First-principles data

Task: estimate the ωB97M-V//ωB97X-D3(BJ) result for dissociative electron ionisation of an isolated WCl(OH) molecule into WCl⁺, neutral OH and 2 outgoing electrons (remark: not checked against measurements; a ground state's spin is unsure).
Answer: thermochemical onset at 0 K 13.20 eV

Task: estimate the CCSD(T)//ωB97X-D3(BJ) result for the gas-phase dissociative ionization e⁻ + ZnH(OiPr) → ZnH⁺ + OiPr + 2 e⁻ (remark: not checked against measurements).
Answer: thermochemical onset at 0 K 11.87 eV

Q: What does B2GP-PLYP-D3(BJ)//ωB97X-D3(BJ) give for the gas-phase ion-pair formation e⁻ + AlMeI2 → AlI2⁻ + CH3⁺ + e⁻ (remark: not checked against measurements)?
A: The thermochemical onset at 0 K is 10.54 eV.

Task: estimate the r2SCAN-D4//ωB97X-D3(BJ) result for electron-impact ion-pair formation from gas-phase WO2(NH2)2 yielding WO2(NH2)⁺ and NH2⁻ (remark: not checked against measurements).
Answer: thermochemical onset at 0 K 12.30 eV

Task: estimate the PBE0-D3(BJ)//ωB97X-D3(BJ) result for the gas-phase dissociative electron attachment e⁻ + Ti(NHMe)(OMe)3 → Ti(NHMe)(OMe)2 + OCH3⁻ (remark: not checked against measurements).
Answer: thermochemical onset at 0 K 2.52 eV

Q: What does r2SCAN-D4//ωB97X-D3(BJ) give for the gas-phase ion-pair formation e⁻ + CH2I2 → CH2I⁺ + I⁻ + e⁻ (remark: not checked against measurements)?
A: The thermochemical onset at 0 K is 7.50 eV.

Q: What does B2GP-PLYP-D3(BJ)//ωB97X-D3(BJ) give for the electron-impact fragmentation of WF2Cl gas into the cation WFCl⁺ and the atomic anion F⁻ (remark: not checked against measurements)?
A: The thermochemical onset at 0 K is 10.40 eV.

Task: estimate the CCSD(T)//ωB97X-D3(BJ) result for the S⁻ + Os channel in DEA to gaseous OsS (remark: not checked against measurements; includes a large, rough spin-orbit shift).
Answer: thermochemical onset at 0 K 1.87 eV

Task: estimate the B2GP-PLYP-D3(BJ)//ωB97X-D3(BJ) result for the electron-impact fragmentation of TiCl4(PH3) gas into the cation TiCl3(PH3)⁺ and the atomic anion Cl⁻ (remark: not checked against measurements).
Answer: thermochemical onset at 0 K 7.19 eV

Task: estimate the PBE0-D3(BJ)//ωB97X-D3(BJ) result for the gas-phase DI channel e⁻ + SiF(NH2) → 2e⁻ + Si(NH2)⁺ + F (remark: not checked against measurements).
Answer: thermochemical onset at 0 K 13.07 eV

Q: What does ωB97M-V//ωB97X-D3(BJ) give for the electron-impact fragmentation of RuI2(CO)3 gas into the cation RuI(CO)3⁺ and the atomic anion I⁻ (remark: not checked against measurements)?
A: The thermochemical onset at 0 K is 6.88 eV.

Q: What does B2GP-PLYP-D3(BJ)//ωB97X-D3(BJ) give for the gas-phase DEA channel ZrCl3(NC4H8) + e⁻ → ZrCl3⁻ + NC4H8 (ligand: pyrrolidino) (remark: not checked against measurements; a ground state's spin is unsure; spin-contaminated)?
A: The thermochemical onset at 0 K is 2.70 eV.

Q: What does ωB97M-V//ωB97X-D3(BJ) give for the polar dissociation of an isolated RuI2(CO)4 molecule to RuI2(CO)3⁻ and CO⁺ by electron impact (remark: not checked against measurements)?
A: The thermochemical onset at 0 K is 12.61 eV.

Q: What does r2SCAN-D4//ωB97X-D3(BJ) give for the gas-phase ion-pair formation e⁻ + AlMePh → AlPh⁺ + CH3⁻ + e⁻ (remark: not checked against measurements)?
A: The thermochemical onset at 0 K is 9.46 eV.

Q: What does B2GP-PLYP-D3(BJ)//ωB97X-D3(BJ) give for the gas-phase dissociative electron attachment e⁻ + i-C3F7I → CF3CFI⁻ + CF3 (parent molecule: heptafluoro-2-iodopropane) (remark: not checked against measurements)?
A: The thermochemical onset at 0 K is 1.45 eV.

Task: estimate the ωB97M-V//ωB97X-D3(BJ) result for the gas-phase ion-pair formation e⁻ + Mo(NtBu) → Mo⁻ + NtBu⁺ (rearranged) + e⁻ (remark: not checked against measurements; unsure, as CCSD(T) disagrees; a ground state's spin is unsure).
Answer: thermochemical onset at 0 K 8.72 eV